Simulation summary

At the PBEsol level, B20 RuGe (+1.5% biaxial strain parallel to (001), zero out-of-plane strain) shows a mean NN distance of 2.458 Å, a shortest Ge nearest-neighbour distance of 2.458 Å and a longest Ge–neighbour distance in the first coordination sphere of 3.051 Å.
According to PBEsol, rhombohedral B<sub>5</sub>P<sub>3</sub>As<sub>2</sub> [R3m] (uniaxial [0001] strain of +3%) has a ⟨ε<sub>⊥</sub>⟩ of -0.266 %.